According to LDA, wurtzite Al$_{0.75}$Sc$_{0.25}$N in which Zn replaces 12.5% of the cations and 4.17% of the N sites are left vacant for charge compensation (relaxed lattice parameters and positions (zero stress), one Al$_{30}$Sc$_{12}$Zn$_{6}$N$_{46}$ SQS, no configurational averaging) has a static permittivity perpendicular to c (at fixed strain) of 9.99 and a static permittivity along c (at fixed strain) of 14.63.
At the HSE level, wurtzite AlN with Zn on 18.8% of the cation sites and compensating vacancies on 6.25% of the N sites (stress-free, one quasi-random Al39Zn9N45 cell) shows a static permittivity perpendicular to c (at fixed strain) of 7.78 and a static permittivity along c (at fixed strain) of 9.43.
According to LDA, scandium-doped wurtzite AlN (16.7% of cation sites) ((0001) film, equibiaxial strain +3%, one SQS realization, cell contents Al$_{40}$Sc$_{8}$N$_{48}$) (remark: not checked against measurements) has a static permittivity perpendicular to c (at fixed strain) of 9.43 and a static permittivity along c (at fixed strain) of 13.43.
According to HSE, GaN (wurtzite), Zn content 16.7% and Zr content 16.7% of cation sites (relaxed lattice parameters and positions (zero stress), one Ga$_{32}$Zn$_{8}$Zr$_{8}$N$_{48}$ SQS, no configurational averaging) (remark: not checked against measurements) has a static permittivity perpendicular to c (at fixed strain) of 10.90 and a static permittivity along c (at fixed strain) of 14.62.
At the GGA-PBEsol level, AlN (wurtzite), Ca content 8.33% and Zr content 8.33% of cation sites ((0001) film, equibiaxial strain -2%, one SQS realization, cell contents Al$_{40}$Ca$_{4}$Zr$_{4}$N$_{48}$) (remark: not checked against measurements) shows a static permittivity perpendicular to c (at fixed strain) of 9.38 and a static permittivity along c (at fixed strain) of 11.51.
At the GGA-PBEsol level, wurtzite GaN with Zn on 16.7% of the cation sites and Ta on 8.33% of the cation sites (stress-free, one quasi-random Ga36Zn8Ta4N48 cell) (remark: not checked against measurements) shows a static permittivity perpendicular to c (at fixed strain) of 11.23 and a static permittivity along c (at fixed strain) of 12.62.
At the r2SCAN+rVV10 level, lanthanum-doped wurtzite GaN (16.7% of cation sites) (relaxed lattice parameters and positions (zero stress), one Ga$_{40}$La$_{8}$N$_{48}$ SQS, no configurational averaging) (remark: not checked against measurements) shows a static permittivity perpendicular to c (at fixed strain) of 12.75 and a static permittivity along c (at fixed strain) of 14.41.
At the GGA-PBEsol level, indium-doped wurtzite AlN (16.7% of cation sites) ((0001) film, equibiaxial strain -3%, one SQS realization, cell contents Al$_{40}$In$_{8}$N$_{48}$) (remark: not checked against measurements) shows a static permittivity perpendicular to c (at fixed strain) of 8.49 and a static permittivity along c (at fixed strain) of 9.87.
At the GGA-PBEsol level, indium-doped wurtzite GaN (16.7% of cation sites) ((0001) film, equibiaxial strain +1%, one SQS realization, cell contents Ga$_{40}$In$_{8}$N$_{48}$) (remark: not checked against measurements) shows a static permittivity perpendicular to c (at fixed strain) of 11.13 and a static permittivity along c (at fixed strain) of 12.15.
According to r²SCAN, GaN (wurtzite), Mg content 4.17% and Sn content 4.17% of cation sites (relaxed lattice parameters and positions (zero stress), one Ga$_{44}$Mg$_{2}$Sn$_{2}$N$_{48}$ SQS, no configurational averaging) (remark: not checked against measurements) has a static permittivity perpendicular to c (at fixed strain) of 9.73 and a static permittivity along c (at fixed strain) of 10.83.
At the HSE level, wurtzite Al0.75Sc0.25N with Zn on 2.08% of the cation sites and Si on 2.08% of the cation sites (stress-free, one quasi-random Al34Sc12SiZnN48 cell) shows a static permittivity perpendicular to c (at fixed strain) of 8.98 and a static permittivity along c (at fixed strain) of 11.84.
According to HSE, AlN (wurtzite), Li content 16.7% and V content 16.7% of cation sites (relaxed lattice parameters and positions (zero stress), one Al$_{32}$Li$_{8}$V$_{8}$N$_{48}$ SQS, no configurational averaging) (remark: only r2SCAN+rVV10 found the lowest electronic state) has a static permittivity perpendicular to c (at fixed strain) of 15.31 and a static permittivity along c (at fixed strain) of 17.70.